First-principles data

Ca2Au3Al4Si2 (space group Cmmm) by DFT (r2SCAN) → Si-site field-gradient asymmetry parameter 0.28
As2Se2S (space group C2/m) by r2SCAN+rVV10 → vibrational contribution to the free energy at 200 K 0.0 meV per atom
monoclinic Ta2Te (space group C2/m) by DFT (r2SCAN) → elastic stiffness C55 34.5 GPa, elastic stiffness C15 3.7 GPa, elastic stiffness C25 15.5 GPa, elastic stiffness C35 10.8 GPa
orthorhombic Ca3In2As4 (space group Pnnm), In self-interstitial (In_i) by hybrid DFT (HSE06) → ε(3+/2+) − Ev 0.31 eV, Ec − ε(3+/2+) 0.57 eV, ε(2+/1+) − Ev 0.33 eV, Ec − ε(2+/1+) 0.54 eV, ε(1+/0) − Ev 0.88 eV, Ec − ε(1+/0) 0.00 eV